At the HSE06+D3 level, monoclinic ZrBrClI<sub>2</sub> (space group C2) shows a mean Br NN distance of 2.474 angstrom and a mean Cl NN distance of 2.323 angstrom.

According to DFT (PBEsol), a neutral N vacancy (next to 3 Si) in GeSi5N8 (space group I-4) (28-atom cell) has a total spin moment per cell of 1 μB and a largest atomic spin magnetic moment of 0.078 μB.